formula; space group; system; method; remark; result
BaCuPS4; I-4, No. 82; -; DFT-PBEsol; -; "single-crystal elastic constant C33 32.57 GPa; single-crystal elastic constant C44 9.27 GPa; Poisson's ratio (Voigt–Reuss–Hill average) 0.360; polycrystalline longitudinal elastic wave velocity v_l 3.861 km s⁻¹; speed of sound (shear waves, polycrystal) 1.804 km s⁻¹; Debye temperature Θ_D from the average sound velocity 205.8 K"
Hf2FeIn; P4/mmm, No. 123; -; PET-OMat-S (machine-learned potential); without LO-TO splitting; highest phonon wavenumber at q = 0 (without LO–TO splitting) 183 1/cm
B2PAs; P3m1, No. 156; +2.4% (0001) biaxial strain; DFT-PBEsol; without LO-TO splitting; highest phonon wavenumber at q = 0 (without LO–TO splitting) 746 1/cm
Ge4Se3Te; Pm, No. 6; -1.6% uniaxial deformation along [010]; GW (G0W0 from r²SCAN); -; calculated band gap 1.02 eV
BaSbH; P1; -; DFT-r2SCAN; doubtful; effective mass of electrons 0.20 mₑ
Co6GaAl5; Cmmm, No. 65; -; DFT-r2SCAN; -; longest Co bond length in the first coordination shell 2.458 Å
C13H6F4O4S; P2_12_12_1, No. 19; -; rVV10; -; calculated band gap 2.62 eV
MgCu2SiSSe3; Cm, No. 8; +0.8% (001) biaxial strain; DFT-HSE06; -; calculated band gap 2.19 eV
TaW3Se8; P-6m2, No. 187; +1.6% (0001) biaxial strain; DFT (LDA); -; near-Fermi-level density of states (DOS, window half-width ≈ 0.4 eV) 0.208 states/eV per atom
BeZn6Se7; R3m, No. 160; -; DFT-HSE06; -; formation enthalpy -0.86 eV per atom
sulfurous anhydride; Aea2, No. 41; 1.5 GPa; HSE06+D3; -; "longest S bond length in the first coordination shell 1.423 Å; (V − V_0)/V_0 -13.04 %"
AlPS2Se2; P1, No. 1; -; DFT-PBEsol; -; volume 23.8 Å³ per atom
Sr2Ni2SiGe5; Amm2, No. 38; -; MACE-MPA-0 (machine-learned potential); -; volume 19.3 Å³ per atom
Sr3Pb5O8; I4mm, No. 107; -; DFT-HSE06; -; "lowest photon energy hν with α ≥ 10 μm⁻¹ 3.167 eV; reflectivity R(λ = 589 nm) 18.37 %; 589 nm refractive index 2.500; extinction coefficient at 589 nm 0.000; 193 nm refractive index 1.998; extinction coefficient at 193 nm 1.574"
Ti5Fe4Au; P4/mmm, No. 123; -; DFT-r2SCAN; -; bulk modulus 189 GPa
HfPdCuIn; F-43m, No. 216; -; DFT-HSE06; -; formation enthalpy -0.57 eV per atom